Calculations on an O atom (bonded to 2 In and 1 Ga at 1.81 to 2.20 Å) in a-InGaZnO4 model prepared by cooling at 3 K/ps (defect-free, melt-quenched sample 4) with LAK on r²SCAN geometries (remark: such values missed their lab check; a learned potential made the glass) yield a quadrupole coupling C_Q of ¹⁷O of 3.46 MHz.